Calculated properties

[GGA-PBEsol] Co1 Fe1 Mo5 in Amm2: magnetic moment = 0.57 μ_B/atom
[GGA-PBEsol] Cr1 N4 Ta1 Ti2 in P2/m: magnetic moment = 0.17 μ_B/atom
[GGA-PBEsol] Co1 Fe7 in I4/mmm, (100) facet, 5.9 Å thin film: magnetic moment = 2.46 μ_B/atom
[r²SCAN] Fe1 O6 Pd2 in P-31m, free-standing 2D crystal, thickness of 2 layers: magnetic moment = 0.44 μ_B/atom
[HISS] LaFeO3 in R-3c: magnetic moment = 1.00 μ_B/atom [observed: LaFeO3 (orthorhombic perovskite, Pnma): saturation moment per atom = 0.0088 μB (single crystal, in a saturating field, weak ferromagnetic moment of canted antiferromagnet, bulk)]
[SOGGA11] Co1 Ni2 Pd4 Sb1 in P4/mmm: magnetic moment = 0.45 μ_B/atom
[DFT-LDA] TaCo8 in I4/mmm: magnetic moment = 1.06 μ_B/atom
[GGA-PBEsol] Cr4 Mo1 S4 Se8 W1 in Cm: magnetic moment = 0.00 μ_B/atom
[DFT-LDA] Ge2 Np1 Rh2 in I4/mmm, (100) facet, 6.1 Å thin film: magnetic moment = 0.84 μ_B/atom
[r²SCAN] Co6 Ni1 Pd1 in P3m1, (11-20) facet, 6.3 Å thin film: magnetic moment = 1.57 μ_B/atom
[GGA-PBEsol] Ni3Sn-type UPt3, (0001) facet, 5.0 Å thin film: magnetic moment = 0.38 μ_B/atom
[HISS] Fe7 Si1 in I4/mmm, (100) facet, 9.8 Å thin film (remark: doubtful: the cells may be in different spin or electronic states, so their differences needn't come from the stated change): magnetic moment = 2.46 μ_B/atom
[r²SCAN] Au5 Fe1 Pd6 in Cmmm: magnetic moment = 0.38 μ_B/atom
[GGA-PBEsol] Fe8 Ir1 in I4/mmm, (110) facet, 12.1 Å thin film: magnetic moment = 2.28 μ_B/atom
[GGA-PBEsol] Cu3 Ti1 in Pm-3m: magnetic moment = 0.22 μ_B/atom
[r2SCAN+D3(BJ)] Hf2 S3 Se3 V1 in Cm, free-standing 2D crystal, thickness of 2 layers: magnetic moment = 0.12 μ_B/atom